Simulation summary

1. Na$_2$MnTeO$_6$ [No. 146], fluorine dopant on an oxygen site (FO) (3-fold site), 1 out of 24: HSE calculated width of the largest electronic gap close to E$_F$ 2.967 eV, calculated electronic gap between occupied and empty levels 2.967 eV, net spin magnetic moment per cell 13 Bohr magnetons, largest on-site spin moment 3.481 Bohr magnetons